Calculated properties

InGaZnO4 [#10], oxygen-site nitrogen adjacent to interstitial hydrogen (N_O–H_i), with its cations ordered, on the O site with 2 Ga + 2 Zn neighbours at a mean 2.03 Å, net spin 1 μB at charge +3 and 0 μB at charge +2, in a metastable form at charge +2 | HISS (remark: one charge is never the lowest (negative U); the pair isn't bound at some charges; such barriers missed their lab check, and real ones can be far lower) | classical capture barrier from the configuration-coordinate curves (electron capture at charge +3): 0.12 eV | Marcus capture barrier (electron capture at charge +3): 0.13 eV | classical capture barrier from the configuration-coordinate curves (hole capture at charge +2): 0.00 eV | Marcus capture barrier (hole capture at charge +2): 0.00 eV
rhodium thermal ALD on the Rh(111) surface by alternating RhH(PF3)4 and N2O pulses, doses: 10 Pa for 2 s then 100 Pa for 10 s, with 5 s purges | a mean-field microkinetic model on optB88-vdW//rev-vdW-DF2 (worse than guessing on published processes) (remark: this model missed its lab check; self-limited growth; the precursor alone deposits more if its residues can form a compound; not yet steady; growth that counts as self-limited may still rise with the dose) | net Rh growth per cycle (200 °C): 23 atoms/nm²
MoCl5 on wurtzite ZnO(0001) hydroxylated with 5.6 bridging OH per square nanometre, coverage 0.92 per nm², reacted: split into MoCl4 (on O and Zn) and Cl (on Zn), 1 Mo-Cl bond opened | RPBE-D3//r2SCAN+rVV10 (remark: not checked against measurements; the slab has an unscreened polarization field; other products may be lower) | reactive adsorption energy from the gas (negative if exothermic): -5.15 eV
MoC [#187], vanadium diffusion via vacancies, on Mo's site, paired with a vacancy of Mo | r²SCAN (remark: this method missed its lab check) | activation energy of diffusion at a fixed vacancy concentration: 2.73 eV
In-Zn-O in the amorphous phase (In:Zn at. ratio 1:2), In atom (bonded to 5 O; 3.53 Å from the defect) at an O vacancy (charge 0; the missing O was bonded to 2 In and 2 Zn; nearest metals In at 1.5 Å, Zn at 1.9 Å, Zn at 2.4 Å, In at 2.5 Å and Zn at 2.9 Å) | r²SCAN (remark: such values missed their lab check, which had only other elements; a learned potential made the glass; includes a lasting rearrangement of the glass) | quadrupole coupling C_Q of ¹¹⁵In: 139 MHz | field-gradient asymmetry η: 0.78
In-Ga-O in the amorphous phase (In:Ga at. ratio 1:2), O atom (bonded to 1 In and 2 Ga at 1.86 to 2.11 Å), defect-free, quenched sample 6 | r²SCAN (remark: such values missed their lab check; a learned potential made the glass) | quadrupole coupling C_Q of ¹⁷O: 5.40 MHz | field-gradient asymmetry η: 0.68
gaseous SiEtF2, name: ethyldifluorosilicon | binary-encounter-Bethe (BEB) theory on G0W0 levels//ωB97X-D3(BJ) (remark: not checked against measurements) | total electron-impact ionization cross section at 10 eV: 0.0838 Å² | total electron-impact ionization cross section at 12 eV: 0.260 Å² | total electron-impact ionization cross section at 15 eV: 0.863 Å² | total electron-impact ionization cross section at 20 eV: 2.90 Å² | total electron-impact ionization cross section at 30 eV: 6.41 Å² | total electron-impact ionization cross section at 50 eV: 9.59 Å²
bare W(110) surface, reaction OH* → O* + H* (ligand's decomposition on a metal; following H2O → OH* + H), 1.13 nm² cell | transition-state theory on rev-vdW-DF2//r2SCAN+rVV10 (remark: not checked against measurements) | log10 of the rate constant of crossing the barrier in s⁻¹ (100 °C): 7.8 | log10 of the rate constant of crossing the barrier in s⁻¹ (200 °C): 9.0 | log10 of the rate constant of crossing the barrier in s⁻¹ (300 °C): 9.7 | log10 of the rate constant of crossing the barrier in s⁻¹ (400 °C): 10.3